Task: estimate the r²SCAN+rVV10//rev-vdW-DF2 result for NHNH on Mo(321) (remark: the same calculation in rev-vdW-DF2 missed its lab check on binding energies).
Answer: ΔG_ads (harmonic approximation, 200 °C, 10 Pa) -2.58 eV, ΔG_ads (harmonic approximation, 300 °C, 10 Pa) -2.32 eV and ΔG_ads (harmonic approximation, 400 °C, 10 Pa) -2.06 eV

Task: estimate the optB88-vdW//rev-vdW-DF2 result for cyclo[CH(SiI3)CHCHCHCH] adsorbed on Ni/Si-terminated NiSi(010) (axes b < a < c) (remark: the same calculation in rev-vdW-DF2 missed its lab check on binding energies).
Answer: ΔG_ads (harmonic approximation, 200 °C, 10 Pa) -0.90 eV, ΔG_ads (harmonic approximation, 300 °C, 10 Pa) -0.56 eV and ΔG_ads (harmonic approximation, 400 °C, 10 Pa) -0.23 eV